DFT results

Crystal; Symmetry; Functional; Spin polarization near E_F [%]; Maximum local spin moment [μ_B]
intermetallic Fe2CoPt5; P4/mmm; PBEsol; -22.98; 3.164